Simulation summary

When interstitially incorporated Bi in amorphous Pd$_{78}$Cu$_{6}$Si$_{16}$ (relaxed from the largest voids, mean over sites) is calculated with RPBE on r2SCAN geometries (remark: not checked against measurements; a learned potential made the glass), the solution energy with respect to elemental bulk Bi is 0.00 eV and the saddle-point solution energy of the lowest-barrier hop vs. bulk Bi is 0.85 eV. When a C atom (in C2H6AlCl; bonded to 3 H and Al, and to Ti of the surface; one of 2 alike) of reacted AlMe2Cl (inserted into a surface bond) on bare C54-TiSi2(001) (coverage 0.64 per nm²) is calculated with PBEsol ΔSCF on r2SCAN+rVV10 geometries (remark: not checked against measurements; the thin slab distorts; the surface is metastable, as it has a lower form; other products may be lower), the ΔE$_{B}$(C 1s) relative to C bound to 3 H and Al in gaseous Me2AlCl, after adding the work function Φ of the adsorbate-free surface is -2.08 eV. We ran PBEsol on r2SCAN+rVV10 geometries on anatase TiO2 with 2 Ga for Ti and 1 Mo for Ti in 16 formula units (lowest arrangement found, stress-free, space group P-4m2, the ideal anatase cell's axes a ≤ b) (remark: not checked against measurements) and found that its average molybdenum Born charge along a is 6.67 e, its average Born effective charge of Mo along the b axis is 6.67 e, its mean Mo Born charge Z* parallel to the c axis is 7.14 e, its average oxygen Born charge along a is -3.07 e, its average Born effective charge of O along the b axis is -3.07 e and its mean O Born charge Z* parallel to the c axis is -2.71 e. When a Ga atom (bonded to 5 O; to 4 O without the defect; 3.33 Å from the defect) at interstitial H (charge -1; as a hydroxyl; nearest metals Zn at 2.5 Å, In at 2.9 Å, Ga at 3.3 Å, Ga at 3.4 Å and Zn at 3.6 Å) in amorphous InGaZnO$_{4}$ with a low mass density of 4.75 g cm⁻³ is calculated with HSE06 on r2SCAN geometries (remark: such values missed their lab check; a learned potential made the glass; it may ionize in a larger cell; metals trap two of the electrons, and in HSE06 such forms are almost never as stable as charge +1), the C_Q(⁷¹Ga) is -17.5 MHz. When tricarbonyl(trimethylenemethane)ruthenium adsorbed on a full inhibitor layer of trimethoxy(propyl)silane (bound by Si(nPr)(OMe)3 → SiC5H13O2* + CH2O* + ½ H2; 2.0 per nm²), less one molecule per cell, on clean W(110) (1.48 nm² cell) is calculated with r2SCAN+rVV10 (remark: the adsorbed molecule has taken so much charge that it has all but reacted; the reference layer relaxed to a lower form), the closest O···W contact, O of the molecule to W of the surface is 2.11 angstrom, the closest C···W contact, C of the molecule to W of the surface is 2.10 angstrom, the h(Ru) of the precursor above the uppermost heavy atom of the unperturbed layer is -2.8 angstrom and the net Bader charge of the adsorbed molecule is -3.01 e. We ran LAK ΔSCF on r2SCAN geometries on an O atom (neighbours In at 2.08 Å (which has 5 O), In at 2.20 Å (5 O), In at 2.27 Å (6 O)) in amorphous oxide with a metal composition of In:Ga:Zn = 10:1:1 (defect-free, quenched sample 1) (remark: not checked against measurements; a learned potential made the glass) and found that its ΔBE(O 1s) relative to the O mean in the defect-free film is -0.16 eV. We ran ωB97M-V/SMD//B3LYP-D4 on the aqueous ScF$_{2}$(H$_{2}$O)-OSc(OH)$_{2}$(H$_{2}$O) + F⁻ reaction (Sc–O cleavage, Sc$_{2}$O$_{3}$ cluster model) (3 further explicit waters, etchant at 1 mol/L, a path on which the metal first binds the new group) (remark: this method missed its lab check; includes the metal's uptake of water; the metal may hold too few waters; forms with a further bridge, which can be much lower, were left out) and found that its electronic energy of the reactant complex relative to the isolated reactants is -159.9 kJ mol⁻¹, its electronic energy change from the separated reactants to the first transition state (forming the Sc-F bond) is -145.1 kJ mol⁻¹, its electronic energy ΔE of the intact-bond intermediate with a new non-aqua ligand on the metal, measured from the isolated reactants is -189.8 kJ mol⁻¹, its ΔE(TS2, Sc–O cleavage) relative to separated reactants is -133.7 kJ mol⁻¹ and its electronic energy change from the isolated reactants to the product complex is -153.9 kJ mol⁻¹. We ran HISS on Ta in an interstitial position in 4H-silicon carbide (net spin 0 μB at charge +3 and 1 μB at charge +2) (remark: such values missed their lab check) and found that its FWHM at 0 K of the luminescence from electron capture by a centre of charge +3 is 0.36 eV and its full width at half maximum of the emission band at 0 K for hole capture at charge +2 is 0.33 eV. When the etch step CF4(g) → CF3 (on 1 Hf and 1 O) + F (on 2 Hf) (CF4 breaking its C-F bond) on bare monoclinic HfO2(001) (1.06 nm² cell) is calculated with r2SCAN+rVV10 (remark: not checked against measurements; the surface is metastable, as it has a lower form), the barrier height measured from the adsorbed state is 1.48 eV, the transition-state energy relative to the separated reactants is 1.09 eV, the backward reaction barrier is 4.14 eV and the largest cumulative energy rise between any state and a later one on the reaction pathway is 1.48 eV. When Mg and Sn co-doped wurtzite GaN (8.33% and 8.33% of cation sites, respectively) (stress-free, one quasi-random Ga40Mg4Sn4N48 cell) is calculated with r2SCAN+rVV10 (remark: not checked against measurements), the a-axis length is 3.218 angstrom and the unit-cell edge c is 5.221 angstrom. When the Ag-O pair (Ag on Cu's site and interstitial O) in Cu (space group Fm-3m) (108-site supercell, 2.26 Å apart, sharing 4 host neighbours, O beside 5 Cu) is calculated with RPBE on rescaled r2SCAN geometries (remark: not checked against measurements), the binding energy (positive for attraction) is -0.203 eV. We ran PBEsol on r2SCAN geometries on Y substituting for Hf at the I2 intrinsic stacking fault on (0001) in Hf (hafnium) (space group No. 194) (remark: not checked against measurements) and found that its segregation energy at the site closest to the fault plane (negative = bound) is 0.041 eV. When the uncharged aqueous species [Ni(SO$_{3}$)(H$_{2}$O)$_{5}$] (octahedral, triplet, ligand bound by 1 O; ligand, in any protonation state: sulfite) is calculated with B3LYP-D4/C-PCM with no outer waters, the bond length between Ni and the ligand O atom is 2.037 angstrom, the r$_{min}$(Ni–O$_{water}$) is 2.090 angstrom and the longest Ni–OH2 bond length is 2.117 angstrom. When the aqueous-phase ligand exchange between [TaO(OH)$_{3}$(H$_{2}$O)$_{2}$] and C$_{3}$H$_{7}$NO$_{2}$ yielding [TaO(C$_{3}$H$_{7}$NO$_{2}$)(OH)$_{3}$(H$_{2}$O)] + H$_{2}$O (ligand, in any protonation state: L-alaninate) is calculated with r2SCAN-D4/SMD//B3LYP-D4 with no outer waters (remark: not checked against measurements, and ωB97M-V/SMD's mean absolute error on binding constants is 8.1 log units), the log K at 25 °C is 4.1. We ran r2SCAN+rVV10 on monoclinic Hf$_{0.5}$Zr$_{0.5}$O$_{2}$ (P21/c) alloyed with Ge at 6.25% of the metal sites (clamped to the polar phase's (001) plane at +3% biaxial strain, in its own lowest orientation, one quasi-random Hf15Zr15Ge2O64 cell) and found that its mean Bader charge on Ge atoms is 2.51 e, its mean Bader charge on Hf atoms is 2.72 e, its mean Bader charge on Zr atoms is 2.68 e and its mean Bader charge on O atoms is -1.34 e. We ran PBE0-D3(BJ)//ωB97X-D3(BJ) on the gas-phase dissociative ionization e⁻ + SiF3(OiPr) → SiF3⁺ + OiPr + 2 e⁻ (remark: not checked against measurements) and found that its 0 K thermochemical threshold energy is 14.43 eV.